Formula	Symmetry	Theory	Result
cubic Al5 As2 Cu3 Se6	I2_13	r2SCAN+rVV10	crystallographic density D_x 4.54 g cm⁻³; ΔE vs. competing phases -2 meV/atom; cohesive energy 4.05 eV/atom
cubic Cu3 Ga2 O12 W2	Pn-3	r2SCAN+U	crystallographic density D_x 7.42 g cm⁻³; ΔE vs. competing phases 32 meV/atom